{"compound": "half-Heusler ZrCoBi", "system": "+1% uniaxial strain along [110]", "method": "PET-MAD-S 1.6 (machine-learned potential)", "energy relative to the unstrained cell [meV/atom]": 0.922, "uniaxial stress, positive in tension [GPa]": 1.467}
{"compound": "Ti2Pd2GeSi", "space_group": "R3m", "system": "+1.2% biaxial strain in the (0001) plane", "method": "r2SCAN", "energy relative to the unstrained cell [meV/atom]": 4.314, "mean in-plane stress, positive in tension [GPa]": 3.348}
{"compound": "NaLi2AcP2", "space_group": "P-3m1", "system": "-4.5% biaxial strain in the (0001) plane", "method": "r2SCAN", "energy relative to the unstrained cell [meV/atom]": 35.09, "mean in-plane stress, positive in tension [GPa]": -6.536}
{"compound": "CsPbTlCl6", "space_group": "P312", "system": "+1% biaxial strain in the (11-20) plane", "method": "LDA", "remark": "doubtful: it relaxed to a cell whose proportions differ from the given one's by over 8%", "energy relative to the unstrained cell [meV/atom]": 0.071, "mean in-plane stress, positive in tension [GPa]": 0.040}
{"compound": "AlBN2", "space_group": "P-4m2", "system": "+2% biaxial strain in the (001) plane, other dimensions held", "method": "PBEsol", "energy relative to the unstrained cell [meV/atom]": 11.62, "mean in-plane stress, positive in tension [GPa]": 11.45}
{"compound": "ScAlCO", "space_group": "P63mc", "system": "-0.8% uniaxial strain along [1-100]", "method": "r2SCAN", "energy relative to the unstrained cell [meV/atom]": 0.826, "uniaxial stress, positive in tension [GPa]": -2.644}
{"compound": "KN3 (potassium azide)", "space_group": "R-3m", "system": "+6.75% shear strain between [1-100] and [11-20]", "method": "LDA", "energy relative to the unstrained cell [meV/atom]": 1.435, "shear stress [GPa]": 0.369}
{"compound": "wurtzite beryllium monoxide", "system": "-2% biaxial strain in the (10-10) plane", "method": "PET-OMAD-S+D3(BJ) (machine-learned potential)", "energy relative to the unstrained cell [meV/atom]": 8.626, "mean in-plane stress, positive in tension [GPa]": -10.49}
{"compound": "AcRhH6", "space_group": "R-3m", "system": "-3% biaxial strain in the (0001) plane, other dimensions held", "method": "r2SCAN", "energy relative to the unstrained cell [meV/atom]": 10.41, "mean in-plane stress, positive in tension [GPa]": -5.879}
{"compound": "SnSi7", "space_group": "P-4m2", "system": "-1% biaxial strain in the (001) plane", "method": "r2SCAN", "energy relative to the unstrained cell [meV/atom]": 2.256, "mean in-plane stress, positive in tension [GPa]": -1.686}
{"compound": "MnAl (manganese aluminum)", "space_group": "Pm-3m", "system": "-1.6% biaxial strain in the (110) plane", "method": "optPBE-vdW", "remark": "doubtful", "energy relative to the unstrained cell [meV/atom]": 5.573}
{"compound": "Ba3MoO6", "space_group": "C2/m", "system": "-1% biaxial strain in the (010) plane", "method": "PBEsol", "energy relative to the unstrained cell [meV/atom]": 1.745, "mean in-plane stress, positive in tension [GPa]": -1.725}
{"compound": "In2O3 (indium sesquioxide)", "space_group": "Pbcn", "system": "+4.5% biaxial strain in the (001) plane", "method": "r2SCAN", "energy relative to the unstrained cell [meV/atom]": 43.67, "mean in-plane stress, positive in tension [GPa]": 11.90}
{"compound": "rock-salt sodium fluoride", "system": "+1.5% biaxial strain in the (111) plane", "method": "PBEsol+D3", "energy relative to the unstrained cell [meV/atom]": 1.506, "mean in-plane stress, positive in tension [GPa]": 1.286}
{"compound": "tetragonal AGS", "system": "+3% biaxial strain in the (110) plane", "method": "PBEsol", "energy relative to the unstrained cell [meV/atom]": 13.22, "mean in-plane stress, positive in tension [GPa]": 3.319}
{"compound": "InGa7Se6S2", "space_group": "P3m1", "system": "-1% uniaxial strain along [11-20]", "method": "r²SCAN+D3(BJ)-ATM", "energy relative to the unstrained cell [meV/atom]": 0.731, "uniaxial stress, positive in tension [GPa]": -0.965}
{"compound": "CsSnH", "space_group": "Ama2", "system": "+1.5% shear strain between [010] and [100]", "method": "PBEsol", "energy relative to the unstrained cell [meV/atom]": 0.051, "shear stress [GPa]": 0.034}
{"compound": "TaP (tantalum monophosphide)", "space_group": "I41md", "system": "-0.8% uniaxial strain along [110]", "method": "PBEsol", "energy relative to the unstrained cell [meV/atom]": 1.358, "uniaxial stress, positive in tension [GPa]": -3.432}
{"compound": "GaAl3N4", "space_group": "R-3m", "system": "+0.75% uniaxial strain along [1-100]", "method": "PBEsol", "energy relative to the unstrained cell [meV/atom]": 0.713, "uniaxial stress, positive in tension [GPa]": 3.675}
{"compound": "anatase titanium(IV) oxide", "space_group": "I41/amd", "system": "-1.6% biaxial strain in the (001) plane", "method": "LDA", "energy relative to the unstrained cell [meV/atom]": 5.130, "mean in-plane stress, positive in tension [GPa]": -4.612}
{"compound": "YFe2GeSi", "space_group": "I4mm", "system": "+1.5% biaxial strain in the (001) plane, other dimensions held", "method": "MACE-MPA-0 (machine-learned potential)", "energy relative to the unstrained cell [meV/atom]": 4.683, "mean in-plane stress, positive in tension [GPa]": 3.123}
{"compound": "Sr2TeI2", "space_group": "P-3m1", "system": "+2% biaxial strain in the (0001) plane", "method": "PET-MAD-S 1.6+D3(BJ) (machine-learned potential)", "energy relative to the unstrained cell [meV/atom]": 3.378, "mean in-plane stress, positive in tension [GPa]": 0.649}
{"compound": "β-cristobalite-type germanium oxide", "space_group": "I-42d", "system": "-1.2% uniaxial strain along [001]", "method": "PET-MAD-S 1.6+D3(BJ) (machine-learned potential)", "energy relative to the unstrained cell [meV/atom]": 0.223, "uniaxial stress, positive in tension [GPa]": -0.373}
{"compound": "GaAl2As3", "space_group": "I-4m2", "system": "-1% uniaxial strain along [001]", "method": "PBEsol", "energy relative to the unstrained cell [meV/atom]": 0.529, "uniaxial stress, positive in tension [GPa]": -0.720}